Crystal & Space group & Method & Refractive index for 589 nm light polarised at an angle of 29° to the a-axis & RI at 589 nm (43° from the c axis) & 589 nm refractive index along an indicatrix axis inclined at 33° to b \\
\hline
Ca3C3Se & P1 & r²SCAN shifted to the HSE06 gap & 2.45 & 2.54 & 3.74 \\